formula  case  method  remark  nuclear quadrupole coupling constant C_Q of ¹⁷O [MHz]
amorphous InGaZnO4  O atom (bonded to 1 In, 1 Ga and 1 Zn; 2.84 Å from the defect) at an O vacancy holding one H (charge -1; as H on metal; the missing O was bonded to 2 In, 1 Ga and 1 Zn; nearest metals In at 1.6 Å, In at 2.0 Å, Zn at 2.2 Å, Ga at 3.3 Å and Ga at 3.4 Å)  HSE06 on r2SCAN geometries  such values missed their lab check; a learned potential made the glass; metals trap two of the electrons, and in HSE06 such forms are almost never as stable as charge +1  4.24